Calculated properties

Crystal & Space group & Case & Theory & Remark & Result \\
\hline
GaN (gallium nitride) & - & pair made of a zinc substitutional on gallium and a lithium substitutional on gallium (Zn$_\text{Ga}$–Li$_\text{Ga}$), spin-polarized, total moment 2 μB at charge state +1 and 1 μB at charge state 0 & HSE06 + one-dimensional multiphonon theory & from an extrapolated curve; such values missed their lab check badly, and real capture can be far faster & direct multiphonon capture cross-section at 300 K (hole capture at charge 0) 3.6e-16 cm²; direct multiphonon capture cross-section at 150 K (hole capture at charge 0) 4.7e-16 cm²; direct multiphonon capture cross-section at 450 K (hole capture at charge 0) 3.1e-16 cm²; direct multiphonon capture coefficient at 300 K (hole capture at charge 0) 3.6e-09 cm³/s; activation energy of the capture cross-section near 300 K (hole capture at charge 0) -0.01 eV \\
exit-channel complex of the gas-phase WH$_2$(O)F$_2$ + AlH$_3$ → WH$_3$(O)F + AlH$_2$F ligand exchange & - & spin multiplicity 1 & ωB97X-V & - & Al-F distance (bond that the reaction forms) 1.65 Å; Al-F Mayer bond order (bond that the reaction forms) 1.10 \\
an O vacancy with added H near the interface of orthorhombic Hf0.5Zr0.5O2(100) on amorphous SiO2 & - & 1.8 Å into the orthorhombic Hf0.5Zr0.5O2 from interface 1 & HISS & one site in one model; the defect moves or rebonds away from this site; the passivant doesn't stay bonded at the defect; a nearby site is lower; a lower state of another sort isn't counted; includes a wider rearrangement of the stack; its depth differs with its charge; not checked against measurements & binding energy (positive if bound) relative to a free H atom (Fermi level at the VBM of orthorhombic Hf0.5Zr0.5O2) 5.24 eV; binding energy (positive if bound) relative to a free H atom (Fermi level at mid-gap of orthorhombic Hf0.5Zr0.5O2) 2.02 eV \\
the reaction CH3CH2I* → CH3CHI* + H* on Rh(111) precovered with 1.9 acac per nm² & - & 1.57 nm² cell, acac: acetylacetonate & optB88-vdW//rev-vdW-DF2 & the same calculation in rev-vdW-DF2 missed its lab check on clean surfaces' barriers; the clean surface's cell may differ in width; the clean surface's value is doubtful & energy of the transition state less that on the clean surface, both relative to the gas 0.60 eV \\
(001) face of bare monoclinic HfO$_2$ & - & ordered monolayer of the phosphonic acid C6H6F9O3P (R-PO(OH)2 → RPO3H* + H*, R = 1H,1H,2H,2H-perfluorohexyl, H* on a surface anion) & BEEF-vdW on rev-vdW-DF2 geometries & not checked against measurements; the surface may rebuild to a lower form; a small difference, which magnifies errors; at one density or more, protons moved, so the layer isn't quite the equation's product; at one density or more, includes a rearrangement of the surface & reaction energy per added molecule (on going from 1.90 to 2.53 per nm², negative if favourable) -2.0 eV; reaction energy per added molecule (on going from 2.53 to 3.79 per nm², negative if favourable) -2.8 eV \\
Ni on W's site beside an adatom of H in free-standing monolayer 2H-WS2 & - & - & r²SCAN+rVV10 + spin-orbit coupling & such values missed their lab check & transition level above valence band (-1/-2) 2.29 eV; transition level below conduction band (-1/-2) -0.58 eV; transition level relative to the vacuum level (-1/-2) -3.44 eV \\
quartz (SiO$_2$) & P3$_2$21 & pair made of a hafnium substitutional on silicon and an aluminum substitutional on silicon (Hf$_\text{Si}$–Al$_\text{Si}$), charge 0, C1 symmetry, atom: the defect's Al, with 4 O as neighbours & DFT (r2SCAN) & - & on-site force constant (stiffest axis, with all other atoms held) 37.7 eV/Å²; on-site force constant (middle axis, with all other atoms held) 27.9 eV/Å²; on-site force constant (softest axis, with all other atoms held) 15.2 eV/Å² \\
beta-Ga2O3 & C2/m & Al on Ga's site next to Mg on Ga's site, charge 0, spin 1/2, on the Ga site with 6 O at a mean 2.00 Å and the Ga site with 6 O at a mean 2.00 Å, about C1 symmetry, nucleus: O with 3 Ga at 1.84 to 1.96 Å, 3.05 Å from the atom with the most spin & r²SCAN on HSE06 geometries & - & quadrupole coupling eQVzz/h of ¹⁷O 4.28 MHz; net spin on the atom (in its Voronoi cell) 0.036 electrons \\
GaP (gallium phosphide) & - & pair made of a zinc substitutional on gallium and a cadmium substitutional on gallium (Zn$_\text{Ga}$–Cd$_\text{Ga}$), charge -1, spin 1/2, about Cs symmetry, nucleus: Ga with 4 P at 2.31 to 2.37 Å, 2.31 Å from the atom with the most spin, mean of 2 alike & PBEsol on HSE06 geometries & the isotropic part lacks core polarization & isotropic ⁶⁹Ga hyperfine coupling a -24.3 MHz; axial ⁶⁹Ga hyperfine coupling b (A∥ = a + 2b) -0.82 MHz \\
Co & Fm-3m & kink in the A step (close-packed, with a square microfacet) on the (111) surface, unreconstructed, from the vicinal (9 7 13) surface with kinks 6.1 Å apart and terraces 8.2 Å wide, for the Co atom with 11 neighbours within 2.94 Å & DFT-PBEsol & - & outward displacement from the bulk site (normal to the vicinal surface) 0.05 Å; mean change in its bond lengths from the bulk -0.3 %; centre of its occupied d states (relative to the Fermi level) -2.28 eV; atomic magnetic moment 1.66 μB \\
hydrogen interstitial defect in a-In-Si-O, In/Si = 5/1 & - & total charge -1, r(In–H) = 1.72 Å, r(H···O) = 2.34 Å to the nearest O & DFT (r2SCAN) & a learned potential made the glass; this method's wavenumbers just missed their lab check & highest harmonic wavenumber of H 1789 cm-1; Bader charge of H -0.33 e \\
Ge & Fd$\bar{3}$m & substitutional Se on the Ge site at a perfect screw dislocation, Burgers vector 1/2⟨110⟩, line along ⟨110⟩, core structure: glide set, reconstructed with a double period, one defect per 16.1 Å of line & dielectric-dependent r²SCAN hybrid on r²SCAN geometries & the same calculation in r2SCAN missed its lab check in Si; the clean core has a lower form, which was corrected for; an electronic state is unsure & binding energy to the dislocation (positive if they attract, Fermi level 48% of the way up the gap, charge 0 at the core and +1 in the bulk) 1.33 eV \\
metathesis reaction IrH(CO)$_4$ + Zn(C$_2$H$_5$)$_2$ → Ir(C$_2$H$_5$)(CO)$_4$ + ZnH(C$_2$H$_5$) in the gas phase & - & - & CCSD(T)//ωB97X-D3(BJ) & not checked against measurements & reaction enthalpy at 298 K 44.8 kJ/mol \\
V_N–H complex near the Al$_2$O$_3$/Al$_{0.25}$Ga$_{0.75}$N(0001) interface & - & depth 1.5 Å in the Al$_{0.25}$Ga$_{0.75}$N, Ga-polar (0001) face against Al$_2$O$_3$, interface 1 & DFT (r2SCAN) & one site in one model; the defect moves or rebonds away from this site; includes a wider rearrangement of the stack; not checked against measurements & binding energy (positive if bound) relative to a free H atom (Fermi level at the CBM of Al0.25Ga0.75N) 2.06 eV \\
Mo & Im$\bar{3}$m & cleavage fracture on a (100) plane decorated with Al_Mo substitutional defects, 2.52 Al atoms/nm² (1 per 4 primitive surface cells), charge-neutral supercell, cleaved between atomic layers 1.58 Å apart & RPBE on rescaled r²SCAN geometries & the same calculation in r2SCAN missed its lab check; may be of another magnetic state & change in the relaxed work of separation per Al atom (its segregation energy from the crystal to the new surface, negative if it embrittles) -1.16 eV; relative change in the relaxed work of separation (from the pure crystal's) -7.8 % \\
V atom inserted into amorphous Pd$_{80}$Si$_{20}$ & - & optimized from starting points in the largest free-volume pockets, avg. over sites & DFT (r2SCAN) & a learned potential made the glass & Bader charge of V (at the easiest hop's saddle) 1.26 e; Bader volume of V (at the easiest hop's saddle) 10.0 Å³; magnetic moment of V (at the easiest hop's saddle) 1.60 μB; distance from V to its nearest atom (at the easiest hop's saddle) 2.38 Å \\
gallium zinc oxide (amorphous, 1 Ga per 1 Zn) & - & O atom (bonded to 1 Ga and 2 Zn; 3.45 Å from the defect) at interstitial H (charge -1; as H on metal; nearest metals Zn at 1.6 Å, Zn at 1.8 Å, Ga at 2.9 Å, Zn at 3.2 Å and Zn at 3.3 Å) & DFT (r2SCAN) & such values missed their lab check; a learned potential made the glass; usually not the lowest form at this charge & quadrupole coupling C_Q of ¹⁷O 4.20 MHz; field-gradient asymmetry η 0.45 \\
gallium zinc oxide (amorphous, 1 Ga per 2 Zn) & - & O atom (neighbours Ga at 1.84 Å (which has 4 O), Ga at 1.84 Å (4 O), Ga at 1.96 Å (5 O)), undefected host, quenched structure no. 4, broadening width 1 eV, energies corrected to reproduce the experimental peak in ZnO & r²SCAN with a full core hole & such values missed their lab check; a learned potential made the glass & onset of the O K-edge absorption (where the cross-section reaches 0.25 Mb) 532.57 eV; centroid of the O K-edge absorption (over 528 to 548 eV) 539.12 eV; peak energy of the O K-edge absorption (1st of 3 peaks) 534.2 eV; peak energy of the O K-edge absorption (2nd of 3 peaks) 536.9 eV; peak energy of the O K-edge absorption (3rd of 3 peaks) 540.4 eV \\
1L WS$_2$ covered by amorphous HfO$_2$ & - & Hf atom (bonded to 6 O at 1.93 to 2.41 Å; 2.5 Å from the defect's centre; 6.1 Å into the amorphous HfO2 from the interface) at an O vacancy (charge +2; 4.2 Å into the amorphous HfO2 from the interface) in a stack & HSE06 ΔSCF on HSE06+D3(BJ) geometries & atoms' shifts narrowly missed their lab check; one small model of the interface; the frozen core made Hf's shifts 21% too large in test molecules & core-level Hf 4f binding-energy shift (relative to the same atom without the defect) 0.78 eV \\
bare Pd(111) surface & - & C atom (in CH3In; bonded to 3 H and In) of reacted InMe3 (split into CH3In (on Pd) and 2 × CH3 (on Pd)), adsorbate coverage of 0.95 per nm² & PBEsol ΔSCF on r²SCAN+rVV10 geometries & its lab check passed, but had no case like this; other products may be lower; a charge-transfer final state, so the main line may lie higher & core-level C 1s binding energy (from the Fermi level, calibrated to one measured line) 283.64 eV \\
monoclinic ZrO2 & P21/c & Cl on O's site next to F on O's site, charge +1, spin 1/2, on the O site with 3 Zr at a mean 2.09 Å and the O site with 3 Zr at a mean 2.09 Å, about C1 symmetry, nucleus: O with 4 Zr at 2.14 to 2.27 Å, 2.17 Å from the atom with the most spin & hybrid DFT (HSE06) & - & principal ¹⁷O hyperfine value (smallest in size) -3.78 MHz; principal ¹⁷O hyperfine value (middle in size) 4.96 MHz; principal ¹⁷O hyperfine value (largest in size) 6.88 MHz; core-polarization part of the isotropic ¹⁷O hyperfine coupling 0.91 MHz \\
Si(110):H (1 H per top Si) & - & etch step (*Si)(*SiH)2Si• + SF4(g) → (*Si)(*SiH)2SiF + SF3(g) (the dangling bond taking F from SF4), 1.25 nm² slab model & transition-state theory on rev-vdW-DF2//r²SCAN+rVV10 & r2SCAN+rVV10 missed its lab check on barriers; semilocal DFT tends to lower or remove radicals' barriers & log10 of the rate of crossing the barrier in s⁻¹ (from the gas at 1 Torr, per free site, 25 °C) 3.9; log10 of the rate of crossing the barrier in s⁻¹ (from the gas at 1 Torr, per free site, 250 °C) 3.0; log10 of the rate of crossing the barrier in s⁻¹ (from the gas at 1 Torr, per free site, 600 °C) 2.8; log10 of the rate constant of crossing the barrier in s⁻¹ (from the adsorbed state, 25 °C) 8.3; log10 of the rate constant of crossing the barrier in s⁻¹ (from the adsorbed state, 250 °C) 10.3; log10 of the rate constant of crossing the barrier in s⁻¹ (from the adsorbed state, 600 °C) 11.4 \\
pristine a-Al$_2$O$_3$ after substitution of S for 2.7 O/nm² & - & A = 1.11 nm² per surface cell & r²SCAN+rVV10 & a rebuilt layer, which a real surface needn't reach; one patch of a glass that a learned potential made & shift of the vacuum level from the unmodified surface (against the potential deep in the slab) 0.58 eV \\
In-Ga-Zn oxide (amorphous, 3:2:1 metal atomic ratio) & - & O atom (bonded to 1 In, 2 Ga and 1 Zn at 1.93 to 2.16 Å), quenched sample no. 8, free of defects & r²SCAN with semicore states & such values missed their lab check; a learned potential made the glass & quadrupole coupling C_Q of ¹⁷O 1.03 MHz \\